{"formula": "*MoOCl₃ → *MoCl₃ + *O on Mo(110) predosed with aluminum to 14.3 atoms nm⁻²", "case": "simulation cell of 1.12 nm² in the surface plane", "xc": "RPBE//rev-vdW-DF2", "remark": "it may split as it lands; further bonds break past the saddle", "E_TS − E_IS, with the adsorbed reactant as initial state [eV]": 0.38}
{"formula": "reaction Rh(C2H4)2(Cp)* → Rh(C2H4)(Cp)* + C2H4* on Rh(211) precovered with 7.9 NH per nm²", "case": "simulation cell of 1.78 nm² in the surface plane", "xc": "optB88-vdW//rev-vdW-DF2", "remark": "the same calculation in rev-vdW-DF2 missed its lab check on clean surfaces' barriers; the layer rearranges into a higher form than its reference, and a lower one may exist", "E_TS − E_IS, with the adsorbed reactant as initial state [eV]": 1.04}
{"formula": "the reaction Ir(Me-amd)(CO)2* → Ir(Me-amd)(CO)* + CO* on Ir(111) precovered with 5.6 NH per nm²", "case": "1.61 nm² cell, Me-amd: N,N'-dimethylacetamidinate", "xc": "r²SCAN+rVV10//rev-vdW-DF2", "remark": "the same calculation in rev-vdW-DF2 missed its lab check on clean surfaces' barriers; the layer has a lower arrangement that the search missed; the saddle has no imaginary mode on a rigid slab; the layer rearranges into a higher form than its reference, and a lower one may exist; the search may have missed a lower arrangement of the layer", "E_TS − E_IS, with the adsorbed reactant as initial state [eV]": 0.44, "saddle-point energy with respect to the gaseous reactant [eV]": -2.69, "transition-state destabilization relative to the clean surface, both energies referenced to the gas (positive = less stable) [eV]": 1.31}
{"formula": "N₂H₄* → 2 NH₂* on CH₂CHCHCH₂-precovered Ru(0001) (2.0 CH₂CHCHCH₂/nm²)", "case": "simulation cell of 1.02 nm² in the surface plane", "xc": "RPBE//rev-vdW-DF2", "E_TS − E_IS, with the adsorbed reactant as initial state [eV]": 0.31, "reverse barrier referenced to the products adsorbed separately [eV]": 2.09, "transition-state destabilization relative to the clean surface, both energies referenced to the gas (positive = less stable) [eV]": 0.62}